amorphous SiO2 with 1.4 free OH per nm², etch step (*O)2SiF2 + H2O(g) → (*O)SiF2(OH) + *OH (H2O breaking the Si-O back bond; once the site has reacted with 1 HF), at the Si that starts bonded to F at 1.58, F at 1.58, O at 1.59 and O at 1.60 Å, whose 1.60 Å bond breaks, 1.45 nm² cell | r2SCAN+rVV10 (remark: one patch of a glass that a learned potential made; one site of one small amorphous model; the surface is metastable, as it has a lower form; charges from the smooth valence density) | total Bader charge of the atoms that came from the gas (at the transition state): -0.04 e | total Bader charge of the atoms that came from the gas (with the products adsorbed): -0.13 e
clean β-Si₃N₄(101̄0) surface, etch step CHF3(g) → CHF2 (on 1 N) + F (on 1 Si), with the surface's N-Si parted (CHF3 breaking its C-F bond), 1.32 nm² surface cell | r2SCAN+rVV10 (remark: charges from the smooth valence density) | total Bader charge of the atoms that came from the gas (with the products adsorbed): -0.49 e
monolayer MoS2, with one top S in 16 missing, etch step NF3(g) → F (on 2 Mo) + NF2 (near the surface, with no covalent bond to it) (NF3 breaking its N-F bond), 1.40 nm² surface cell | r2SCAN+rVV10 (remark: charges from the smooth valence density) | total Bader charge of the atoms that came from the gas (at the transition state): -0.24 e